SiH2SiH2 adsorbed on Si-terminated NbSi2(10-12) by rev-vdW-DF2 (remark: an adsorbate has partly split) -> Bader charge on the adsorbate (net) -0.36 e, adsorption-induced work function shift Δφ for a surface area of 1.53 nm² per adsorbate -0.17 eV, upper end of the adsorbate's harmonic vibrational spectrum 2114 cm⁻¹
the gas-phase ion-pair formation e⁻ + Au(N2) → Au⁻ + N2⁺ + e⁻ by r²SCAN-D4//ωB97X-D3(BJ) (remark: not checked against measurements) -> 0 K thermochemical threshold energy 13.34 eV